CaRu₃B₂ in P6/mmm, no. 191 by WC → density of states within about 0.2 eV of the Fermi level 1.024 states/eV per atom
ScAgCuZn in F-43m, no. 216 by rMS-RPBEl → density of states within about 0.2 eV of the Fermi level 0.567 states/eV per atom, mean Fermi velocity 5.561 10⁵ m/s